Simulation summary

[r2SCAN meta-GGA] HfSiO₄ in I4₁/amd, Pt interstitial migration, path: the lowest for long-range travel along one line, charge +2 (remark: not checked against measurements): lowest eigenvalue of the saddle-point elastic dipole tensor relative to the orientation-averaged ground state (positive for lattice expansion) = -3.4 eV, second-largest eigenvalue of the migration dipole tensor P_sad − ⟨P_gs⟩, ground state averaged over its orientations, positive sign for dilation = 0.7 eV, largest principal value of the saddle-point elastic dipole tensor relative to the orientationally averaged ground-state dipole tensor (positive for lattice expansion) = 3.0 eV
[r2SCAN meta-GGA] Au in Fm3̄m, Zn–vacancy pair moving on the Au sublattice, path: the lowest for long-range travel (remark: a rival form or path lies close; the same calculation in PBEsol missed its lab check): lowest eigenvalue of the saddle-point elastic dipole tensor relative to the orientation-averaged ground state (positive for lattice expansion) = 0.7 eV, second-largest eigenvalue of the migration dipole tensor P_sad − ⟨P_gs⟩, ground state averaged over its orientations, positive sign for dilation = 1.1 eV, largest principal value of the saddle-point elastic dipole tensor relative to the orientationally averaged ground-state dipole tensor (positive for lattice expansion) = 4.5 eV
[DFT (PBEsol)] alpha-quartz GeO₂, Sn interstitial migration, path: the lowest for long-range travel along one line, charge +2 (remark: not checked against measurements): lowest eigenvalue of the saddle-point elastic dipole tensor relative to the orientation-averaged ground state (positive for lattice expansion) = -6.4 eV, second-largest eigenvalue of the migration dipole tensor P_sad − ⟨P_gs⟩, ground state averaged over its orientations, positive sign for dilation = 0.2 eV, largest principal value of the saddle-point elastic dipole tensor relative to the orientationally averaged ground-state dipole tensor (positive for lattice expansion) = 5.4 eV
[r2SCAN meta-GGA] MgO in Fm3̄m, Be interstitial migration, path: the lowest for long-range travel, charge +2 (remark: not checked against measurements): lowest eigenvalue of the saddle-point elastic dipole tensor relative to the orientation-averaged ground state (positive for lattice expansion) = -6.5 eV, second-largest eigenvalue of the migration dipole tensor P_sad − ⟨P_gs⟩, ground state averaged over its orientations, positive sign for dilation = 3.8 eV, largest principal value of the saddle-point elastic dipole tensor relative to the orientationally averaged ground-state dipole tensor (positive for lattice expansion) = 17.8 eV
[DFT (PBEsol)] WC-type TaN, Sn–vacancy pair moving on the Ta sublattice, path: the lowest for long-range travel (remark: a rival form or path lies close; not checked against measurements): lowest eigenvalue of the saddle-point elastic dipole tensor relative to the orientation-averaged ground state (positive for lattice expansion) = -2.9 eV, second-largest eigenvalue of the migration dipole tensor P_sad − ⟨P_gs⟩, ground state averaged over its orientations, positive sign for dilation = 2.8 eV, largest principal value of the saddle-point elastic dipole tensor relative to the orientationally averaged ground-state dipole tensor (positive for lattice expansion) = 16.7 eV
[HSE06 hybrid DFT] zinc-blende InP in F4̄3m, Hf–vacancy pair moving on the In sublattice, path: the lowest for long-range travel, charge -2 (remark: the same calculation in r2SCAN missed its lab check): lowest eigenvalue of the saddle-point elastic dipole tensor relative to the orientation-averaged ground state (positive for lattice expansion) = -3.6 eV, second-largest eigenvalue of the migration dipole tensor P_sad − ⟨P_gs⟩, ground state averaged over its orientations, positive sign for dilation = 0.4 eV, largest principal value of the saddle-point elastic dipole tensor relative to the orientationally averaged ground-state dipole tensor (positive for lattice expansion) = 4.2 eV
[DFT (PBEsol)] cubic Sc₂O₃, Zr interstitial migration, path: the lowest for long-range travel, charge +4 (remark: not checked against measurements): lowest eigenvalue of the saddle-point elastic dipole tensor relative to the orientation-averaged ground state (positive for lattice expansion) = 4.1 eV, second-largest eigenvalue of the migration dipole tensor P_sad − ⟨P_gs⟩, ground state averaged over its orientations, positive sign for dilation = 10.3 eV, largest principal value of the saddle-point elastic dipole tensor relative to the orientationally averaged ground-state dipole tensor (positive for lattice expansion) = 12.7 eV
[DFT (PBEsol)] B3 AlAs, N–vacancy pair moving on the As sublattice, path: the lowest for long-range travel, charge -1 (remark: not checked against measurements): lowest eigenvalue of the saddle-point elastic dipole tensor relative to the orientation-averaged ground state (positive for lattice expansion) = -10.7 eV, second-largest eigenvalue of the migration dipole tensor P_sad − ⟨P_gs⟩, ground state averaged over its orientations, positive sign for dilation = -1.6 eV, largest principal value of the saddle-point elastic dipole tensor relative to the orientationally averaged ground-state dipole tensor (positive for lattice expansion) = 11.5 eV
[r2SCAN meta-GGA] zinc-blende ZnS in F4̄3m, In–vacancy pair moving on the Zn sublattice, path: the lowest for long-range travel, charge -1 (remark: a rival form or path lies close; not checked against measurements): lowest eigenvalue of the saddle-point elastic dipole tensor relative to the orientation-averaged ground state (positive for lattice expansion) = -2.1 eV, second-largest eigenvalue of the migration dipole tensor P_sad − ⟨P_gs⟩, ground state averaged over its orientations, positive sign for dilation = 2.1 eV, largest principal value of the saddle-point elastic dipole tensor relative to the orientationally averaged ground-state dipole tensor (positive for lattice expansion) = 4.1 eV